Computed values

[rev-vdW-DF2] reaction Ir(CH2CHCHCH2)(Cp)* + O* → Ir(cyclo[CCHCHCHCH])(CH2CHCHCH2)* + OH* on Ir(211) precovered with 7.7 O per nm², slab cell with a surface area of 1.82 nm² (remark: this method missed its lab check on clean surfaces' barriers): energy barrier measured from the isolated adsorbed reactants = 0.86 eV
[r2SCAN] amorphous InZnO_x (In/Zn = 1/5), Zn atom (bonded to 4 O; 3.20 Å from the defect) at an O vacancy (charge 0; the missing O was bonded to 4 Zn; nearest metals Zn at 1.7 Å, Zn at 1.7 Å, Zn at 1.8 Å, Zn at 2.4 Å and Zn at 3.2 Å) (remark: not checked against measurements; a learned potential made the glass; with the core hole its sign may differ): initial-state Zn 1s core-level shift (CLS) from the mean Zn binding energy in the defect-free film = 0.10 eV, initial-state Zn 1s core-level binding energy shift relative to the same atom in the defect-free structure = 0.05 eV
[r2SCAN] NbC [Fm-3m], Pd migration by the vacancy mechanism, on Nb's site, paired with a vacancy of Nb: Bader atomic charge of palladium in the transition-state configuration = -0.17 e, Pd magnetic moment at the saddle point = 0 μB, V_rel (saddle point) = 5.8 Å3, d_min(Pd-C) at the TS = 2.12 Å, d_min(Pd-Nb) at the TS = 2.69 Å
[PBEsol] amorphous Si3N4 at surface coverages of 4.3 nm⁻² for NH2 and 4.3 nm⁻² for NH, band of the umbrella of CH3 bonded to N (6 modes per cell) at the reacting site after the step N-H* + Hf(NMe2)4 → N-Hf(NMe2)3* + HNMe2, 1.2 nm² per periodic cell (remark: such values missed their lab check in r2SCAN+rVV10; one small patch, and a learned potential made the glass; the product may have lower forms): mean harmonic wavenumber weighted by IR intensity = 1372 cm-1
[r2SCAN+rVV10 with HSE06 band edges] AlSb (aluminum antimonide), Al-site Cu, atoms exchanged with reservoirs of the pure elements (remark: not checked against measurements): formation energy with the Fermi level at midgap = 1.55 eV, defect charge state q (EF at midgap) = -2 e
[transition-state theory on RPBE//r2SCAN+rVV10] otherwise hydrogen-covered InN(0001) surface, reaction GaCl(g) + NH2* → NH(GaHCl)* (insertion in a surface bond) at a surface In atom, three out of four top-layer atoms carry H, as does an In next to the site, 1.30 nm² simulation cell (remark: not checked against measurements; other bonds change too; the surface rearranged as it relaxed): decadic logarithm of the rate per available site in 1/s, from the gas phase over the barrier, at 1 Torr and 400 °C = -10.6, decadic logarithm of the rate per available site in 1/s, from the gas phase over the barrier, at 1 Torr and 550 °C = -8.2, decadic logarithm of the rate per available site in 1/s, from the gas phase over the barrier, at 1 Torr and 700 °C = -6.5
[HSE06 on r2SCAN geometries] Ge [Fd-3m], interstitial Na at the perfect screw dislocation, Burgers vector 1/2⟨110⟩, line along ⟨110⟩, core structure: glide set, reconstructed with a double period, one defect per 16.1 Å of line (remark: the same calculation in r2SCAN missed its lab check in Si; the clean core has a lower form, which was corrected for; an electronic state is unsure): binding energy to the dislocation in charge state +1 (positive = attractive) = 1.10 eV
[PBEsol on rescaled r2SCAN geometries] orthorhombic NiSi (nickel monosilicide) [#62], I at a vacancy trap on the Ni sublattice (remark: not checked against measurements; the lowest interstitial has a host atom off its site, which may take a high barrier to reach; the small cell strains the interstitial, raising its energy): log10 of the vacancy-to-host-atom ratio at which half of the iodine is trapped at 100 °C = -30.0, log10 of the vacancy-to-host-atom ratio at which half of the iodine is trapped at 400 °C = -16.7, log10 of the vacancy-to-host-atom ratio at which half of the iodine is trapped at 800 °C = -10.6
[DD-PBE0 on HSE06 geometries] sapphire (aluminum oxide), Al-site Sc, charge +1, spin 1/2, about C1 symmetry, nucleus: O with 3 Al at 1.85 to 1.95 Å and 1 Sc at 2.04 Å, 2.49 Å from the atom with the most spin: isotropic ¹⁷O hyperfine constant A_iso = -8.28 MHz, electron–nuclear dipolar coupling constant T for ¹⁷O (A∥ = A_iso + 2T) = -8.60 MHz, e²qQ/h for ¹⁷O = 1.96 MHz, spin-up minus spin-down electron count in the atom's Voronoi cell = 0.046 electrons
[r2SCAN+rVV10] antipolar Pbca phase of ZrO2 with Ca and Mo substituted on 6.25% and 6.25% of the cation sites, respectively, unstressed, disorder represented by a single Zr28Ca2Mo2O64 quasirandom cell: ECN of Ca = 6.8, mean bond length of calcium atoms = 2.306 Å, ECN of Zr = 6.7, mean bond length of zirconium atoms = 2.145 Å, ECN of Mo = 6.4, mean bond length of molybdenum atoms = 1.975 Å
[r2SCAN-D4//ωB97X-D3(BJ)] gaseous SbMe2(NiPr2), name: (diisopropylamido)dimethylantimony (remark: not checked against measurements; the ion is at best metastable): adiabatic ionisation potential (AIP) = 6.73 eV, electron affinity E(optimized neutral) − E(optimized anion) = -0.39 eV, negative-ion vertical detachment energy = 0.93 eV
[harmonic transition-state theory on RPBE//rev-vdW-DF2] the reaction Ru(cyclo[C(CHCH3)CHCHCHCH])(dmpd)* → Ru(dmpd)* + cyclo[C(CHCH3)CHCHCHCH]* on Ru(0001), dmpd: 2,4-dimethylpentadienyl: log10 of the reverse reaction rate per site in s⁻¹ at unit coverages and 300 °C = 2.7
[r2SCAN + transition-state theory] H interstitial in amorphous In-Ga-Sn-O (In:Ga:Sn = 4:1:1), realization no. 2 of the 155-atom cell (remark: a learned potential made the glass; the activation energy is too high, to judge by measurements on In-Ga-Zn oxides): common logarithm of the defect's diffusion coefficient in cm² s⁻¹, charge state +1, 100 °C = -17.3, common logarithm of the defect's diffusion coefficient in cm² s⁻¹, charge state +1, 200 °C = -14.1, common logarithm of the defect's diffusion coefficient in cm² s⁻¹, charge state +1, 300 °C = -12.0, common logarithm of the defect's diffusion coefficient in cm² s⁻¹, charge state +1, 400 °C = -10.5
[r2SCAN ΔSCF on r2SCAN+rVV10 geometries] (101)-oriented α-cristobalite SiO2 with a single-silanol surface concentration of 4.9 × 10¹⁴ cm⁻², N atom (in a molecule with no bond to the surface; bonded to 3 C and Al) of intact adsorbed AlH3(NMe3), adsorption density 0.61 nm⁻² (remark: its lab check passed, but had no case like this): N 1s binding energy (referenced to the vacuum level of the adsorbate-free surface, calibrated to one measured line) = 406.74 eV
[B3LYP-D4/C-PCM] Int2 (Al(OH)2(H2O)-SbH2 + HF, Al–Sb cleavage, AlSb cluster model, aq.), 3 further explicit waters, etchant at 1 mol/L, a path on which the metal first binds the new group; at this point: with the bond broken and a new group other than water on the metal: angle θ between the newly formed bond and the bond to the leaving group (LG) = 121 deg
[PBEsol] chromium at the coincidence boundary joining the (110) planes of molybdenum and body-centred cubic tantalum, 1 solute per 0.63 nm², 9:8 surface unit cell match, twist angle 19.5°, Ta strain 1.1% and 1.1% (remark: not checked against measurements; an idealized interface, with no sites tried inside the Ta; an atom of the conductor has entered the other material): minimum segregation energy over all sites, relative to a substitutional site in bulk Mo (negative if bound) = -0.26 eV
[HSE06//r2SCAN+rVV10] initially bare GaN(10-10), after adsorbing 2.0 H per nm², reaction 1/2 H2(g) → H(surface), 0.99 nm² cell (remark: not checked against measurements): mean energy of reaction for building up this coverage from zero = -0.95 eV
[HSE06 on r2SCAN geometries] amorphous oxide with a metal composition of In:Ga:Zn = 2:1:1, O atom (bonded to 1 In and 2 Ga; 3.25 Å from the defect) at an O vacancy with one H 2.1 Å away (charge -1; as H on metal; the missing O was bonded to 2 In and 1 Ga; the metals nearest to the vacant site are Ga at 1.5 Å, In at 1.7 Å, In at 2.3 Å, Ga at 3.8 Å and In at 3.9 Å) (remark: such values missed their lab check; a learned potential made the glass; metals trap two of the electrons, and in HSE06 such forms are almost never as stable as charge +1): electric quadrupole coupling constant C_Q of the O-17 nucleus = 5.12 MHz
[CCSD(T)//ωB97X-D3(BJ)] gas-phase dissociation ZnMe2(NHMe2) → ZnMe(NHMe2) + CH3 (remark: not checked against measurements): D_0 = 3.22 eV
[PBEsol ΔSCF on r2SCAN geometries] GaAs (gallium(III) arsenide), Ga-site Zn adjacent to H in an interstitial position, charge 0, atom: Zn with 1 H at 1.87 Å and 3 As at 2.38 to 2.39 Å, part of the defect (remark: such values missed their lab check, which had only other elements; one k-point can split like atoms by about 0.3 eV): Zn 2p core-level binding energy shift relative to substitutional Zn on the Ga site in charge state -1 = 0.70 eV
[optB88-vdW on rev-vdW-DF2 geometries] pristine (10-10) surface of wurtzite ZnO, ordered monolayer of the phosphonic acid C12H11O3P (R-PO(OH)2 → RPO3H* + H*, R = biphenyl-4-yl, H* on a surface anion), coverage 2.39 molecules nm⁻², 2 per surface cell (remark: not checked against measurements; protons moved, so the layer isn't quite the equation's product): ΔE_rxn per molecule (vs uncoated surface + gas, negative if favourable) = -4.13 eV
[r2SCAN] Cu2O [Pn-3m], Na on Cu's site next to Na on Cu's site, charge 0 (remark: such values missed their lab check, which had only other elements): Cu 2p initial-state CLS (binding-energy scale, perfect-crystal reference) of one atom at a distance of 4.7 Å from the defect centre = -0.50 eV, ΔEB(Cu 2p) relative to the perfect crystal (initial state, mean of 2 atoms 5.8 Å from the defect centre) = 0.23 eV, Cu 2p initial-state CLS (binding-energy scale, perfect-crystal reference) of one atom at a distance of 7.1 Å from the defect centre = 0.41 eV
[HISS] cassiterite (stannic oxide), Sn-site Ag, spin-polarized, total moment 2 μB at charge state -1 and 1 μB at charge state -2 (remark: such values missed their lab check): Franck–Condon shift dFC in charge state -1, from the geometry of charge state -2 = 0.95 eV, Huang–Rhys factor in charge state -1, starting from the geometry of charge state -2 = 16, effective vibrational energy ħΩ of the charge -1 state along the -1/-2 configuration coordinate = 52 meV, Franck–Condon shift dFC in charge state -2, from the geometry of charge state -1 = 1.00 eV, Huang–Rhys factor in charge state -2, starting from the geometry of charge state -1 = 19, effective vibrational energy ħΩ of the charge -2 state along the -1/-2 configuration coordinate = 48 meV
[optB88-vdW//rev-vdW-DF2] C–SiCl2 bond scission in cyclo[CH(SiCl2)CHCHCHCH]* giving (Cp)* + SiCl2* on Si/Ti-terminated C54-TiSi2(131) (lattice axes a < b < c) (remark: the same calculation in rev-vdW-DF2 missed its lab check): barrier height from the adsorbed reactant to the transition state = 0.75 eV